First-principles data

| formula | space group | case | method | electron effective mass [m0] |
|---|---|---|---|---|
| Hf$_{2}$SnS$_{2}$Se$_{4}$ | P3m1 | pressurized to 3 GPa | r2SCAN+D3(BJ) | 0.43 |
| ordered Mg$_{0.2}$Cd$_{0.4}$Zn$_{0.4}$O | Cm | - | AM05 | 0.13 |
| C5H6IN3O2 | P212121 | at 2 GPa | DFT (LDA) | 3.44 |
| NaSeO$_{4}$ | P-1 | - | PBEsol+D3 | 0.99 |
| ordered Mg$_{0.25}$Hg$_{0.5}$Zn$_{0.25}$Te | P-4m2 | - | DFT (r2SCAN) | 0.07 |
| cubic Ba$_{2}$BiTaO$_{6}$ | - | pressurized to 2.5 GPa | revTPSS | 0.72 |
| ordered GaTe$_{0.25}$Se$_{0.25}$S$_{0.5}$ | - | two-dimensional (2D) nanosheet, uniaxial Δa/a$_{0}$ = -0.75%, with a the shortest lattice vector | DFT (PBEsol) | 0.21 |
| SrMg$_{2}$P$_{2}$ | I4/mmm | cell parameters taken from BaMg$_{2}$P$_{2}$ | TASK | 0.31 |